CuDySi in P6_3/mmc | r²SCAN (remark: 4f levels left out) | calculated band gap 0.00 eV
ordered ThNI0.5Cl0.5 in P4mm, face: (0 0 1) | r2SCAN+rVV10 | mean surface energy of the equilibrium shape 0.51 J/m² | share of the equilibrium shape on its main form of face 69 % | flatness of the equilibrium shape 4.85 | elongation of the equilibrium shape 1 | sphericity of the equilibrium shape 0.64 | formation energy of a 5 nm particle -2.128 eV per atom
Os(0001) at +2% strain, 270 °C, 10000 Pa | PBE (remark: counted from water less hydrogen) | energy of adsorbed O -0.21 eV
GeLu in Cmcm, (0 1 0) surface | PBE | work function 2.85 eV